Calculated properties

the aqueous cleavage of the Hf-O bond of Hf(OH)3-OZr(OH)3 (a cluster model of doped or mixed HfO2) by HF2⁻ (3 further explicit waters, etchant at 1 mol/L, a path on which the metal first binds the new group) was studied in ωB97M-V/SMD//B3LYP-D4 (remark: this method missed its lab check; includes the metal's uptake of water; the metal may hold too few waters; forms with a further bridge, which can be much lower, were left out), where its free energy of intermediate 3 with respect to the isolated reactants at 25 °C (bond not yet cleaved, metal bearing a new group other than water) equals -139.5 kJ mol⁻¹, its G(TS4) − G(separated reactants) for Hf-O cleavage at 25 °C equals -84.7 kJ mol⁻¹ and its Gibbs free energy change from the separated reactants to the product complex at 25 °C equals -123.3 kJ mol⁻¹. Within r2SCAN meta-GGA, an O atom (bonded to 1 In, 1 Ga and 1 Zn; 3.72 Å from the defect) at an O vacancy holding one H (charge +1; as H on metal; the missing O was bonded to 2 In and 1 Zn; nearest metals In at 1.9 Å, In at 2.0 Å, In at 3.2 Å, Zn at 3.4 Å and In at 3.4 Å) in amorphous InGaZnO4 of low density (5.53 g/cm³) (remark: such values missed their lab check; a learned potential made the glass; includes a lasting rearrangement of the glass) is found to have an electric quadrupole coupling constant C_Q of the O-17 nucleus of 3.37 MHz and an electric-field-gradient (EFG) asymmetry η of 0.62.